Computed values

Q: What does transition-state theory on optB88-vdW//r²SCAN+rVV10 give for MoO2Cl2 adsorbed on a full inhibitor layer of bis(dimethylamino)dimethylsilane (bound by SiMe2(NMe2)2 + H* → SiC4H12N* + C2H7N; 2.0 per nm²) on β-Si3N4(0001) with 6.0 OH/nm² and 6.0 NH/nm² (1.50 nm² cell, gas at 10 Pa) (remark: not checked against measurements; the slab has a lower form; with estimated vibrations)?
A: The log10(equilibrium coverage) of the molecularly adsorbed species at 400 °C, as a fraction of sites and with reactions neglected is -9.5.

Q: What does HSE06 hybrid DFT give for a substitutional Au impurity complexed with interstitial H in diamond cubic Si (net spin 1 μB at charge +1 and 2 μB at charge 0) (remark: the spin is unsure; from an extrapolated curve; such barriers missed their lab check, and real ones can be far lower)?
A: The Eb,p (classical, CC diagram, q = 0 before capture) is 0.06 eV.

Q: What does LAK on r²SCAN geometries give for a Zn atom (bonded to 4 O; 2.51 Å from the defect) at interstitial H (charge -1; as H on metal; nearest metals In at 1.8 Å, Zn at 2.0 Å, Zn at 2.4 Å, Zn at 2.5 Å and In at 3.2 Å) in low-density amorphous InGaZnO4 (5.24 g/cm³) (remark: such values missed their lab check; a learned potential made the glass; usually not the lowest form at this charge)?
A: The C_Q(⁶⁷Zn) is 16.3 MHz.

Task: estimate the HSE06 on r²SCAN+rVV10 geometries result for antipolar orthorhombic (Pbca) ZrO2 with Sc on 12.5% of the cation sites and F on 6.25% of the anion sites (stress-free, one quasi-random Zr28Sc4O60F4 cell) (remark: not checked against measurements).
Answer: calculated electronic band gap (counting any defect levels) 5.54 eV

Q: What does scalar-relativistic r²SCAN give for the P + Ta system (two neutral atoms in free space) (lowest electronic state found, spin-unrestricted)?
A: The difference between the numbers of majority- and minority-spin electrons at 0.6 Å is 0.00, the difference between the numbers of majority- and minority-spin electrons at 0.7 Å is 0.00, the difference between the numbers of majority- and minority-spin electrons at 0.8 Å is 0.00, the difference between the numbers of majority- and minority-spin electrons at 0.9 Å is 0.00, the difference between the numbers of majority- and minority-spin electrons at 1 Å is 2 and the difference between the numbers of majority- and minority-spin electrons at 1.1 Å is 2.

Q: What does RPBE give for the (21-31) twin boundary in ruthenium with the hexagonal close-packed structure (remark: the same calculation in r2SCAN missed its lab check)?
A: The interfacial energy of the grain boundary is 1.805 J m⁻².

Task: estimate the RPBE result for LiPdH in P4/mmm, no. 123.
Answer: lattice parameter a 2.820 Å and cell length c 4.021 Å

Task: estimate the HISS result for an Au-for-Hf substitution in monoclinic HfO2 in P2_1/c, no. 14 (net spin 0 μB at charge -3 and 1 μB at charge -4) (remark: it has rearranged away from the named sites; one charge is never the lowest (negative U); from an extrapolated curve; such barriers missed their lab check, and real ones can be far lower).
Answer: ΔEb for e⁻ capture (Marcus), initial charge state -3 0.29 eV

Q: What does rev-vdW-DF2 on r²SCAN+rVV10 geometries give for the reaction Si-O + H2O → Si-OH + H-O of one molecule with one Si-O bond in hydrogen-free silicon oxycarbide glass with 9 atomic percent carbon (simulated as Si42C10O64) (at the bond with the lowest transition state found) (remark: barely checked against measurements; the glass is a bond-switching model; probably about 0.2 eV too low, to judge by coupled cluster on molecules)?
A: The barrier height from the molecule's lowest-energy configuration adjacent to the bond is 0.46 eV.

Task: estimate the rev-vdW-DF2 result for the reaction SiF2* → SiF* + F* on Si-terminated tetragonal MoSi2(112) (remark: the surface itself rearranges).
Answer: breaking Si-F bond distance at the TS 1.75 Å, ν_imag of the transition state (magnitude, slab frozen) 55 cm-1, Bader charge on the adsorbate in the transition state (net) -0.39 e and zero-point energy correction to the forward activation energy -0.02 eV

Q: What does ωB97M-V/SMD//B3LYP-D4 give for the fourth intermediate in the aqueous cleavage of the Si-O bond of SiF3-OGe(OH)3 (a cluster model of SiGe's oxide) by H3PO4 (3 further explicit waters, etchant at 1 mol/L, associative path; at this point: adduct)?
A: The Si-O WBO (bond to leaving group) is 0.33, the IAO-derived charge of the silicon center is 1.95 e and the intrinsic atomic orbital (IAO) charge of the departing oxygen is -0.78 e.

Q: What does LAK ΔSCF on r²SCAN geometries give for an O atom (of a hydroxyl; neighbours In at 2.18 Å (which has 6 O), In at 2.35 Å (6 O), In at 2.36 Å (6 O); H at 0.974 Å; 0.97 Å from the defect) at interstitial H (charge +1; as a hydroxyl; nearest metals In at 2.7 Å, In at 2.8 Å, In at 2.9 Å, In at 2.9 Å and In at 3.0 Å) in amorphous In-Ga-Zn-O (In:Ga:Zn = 2:3:1) (remark: a learned potential made the glass; without the cell's charged background, about 0.2 eV higher per unit of positive charge)?
A: The O 1s core-level binding energy shift relative to the O average in the defect-free film is 1.64 eV.

Task: estimate the CCSD(T)//PBE0-D3(BJ) result for the gas-phase reaction Cu(acac)(NMe3) → Cu(acac) + NMe3 (acac: acetylacetonato).
Answer: DH_298 (bond dissociation enthalpy) 142.1 kJ/mol

Task: estimate the scalar-relativistic r²SCAN result for the K + Sc system (two neutral atoms in free space) (lowest electronic state found, positive if the Sc end is positive).
Answer: dipole moment μ at an interatomic distance of 1.1 Å 0.16 D, dipole moment μ at an interatomic distance of 1.2 Å 0.30 D, dipole moment μ at an interatomic distance of 1.3 Å -0.05 D, dipole moment μ at an interatomic distance of 1.4 Å -0.61 D, dipole moment μ at an interatomic distance of 1.5 Å -1.23 D and dipole moment μ at an interatomic distance of 1.6 Å -1.83 D

Q: What does PBEsol + Landauer transport give for CsCl-type NiAl(110) with 6.9 H/nm² at its interface with another CsCl-type NiAl(110) (listed from the bottom up, close-packed rows parallel) (remark: the same calculation in r2SCAN missed its lab check on sharp joins of pure metals; an idealized interface; a lower structure may exist)?
A: The RA is 0.380 fΩ m², the R̄ is 28.2 % and the ballistic Landauer conductance per unit area is 0.7408 ×10¹⁵ S/m².

Q: What does ωB97M-V//r²SCAN+rVV10 give for the etch step HF(g) → F (on 1 Zr) + H (on 1 O) (HF splitting its H-F bond, starting over Zr and O) on bare monoclinic ZrO2(-111) (1.33 nm² cell) (remark: not checked against measurements)?
A: The ΔE_ads before reaction (negative if bound) is -0.33 eV and the reaction energy ΔEr from the isolated reactants to the product is -2.13 eV.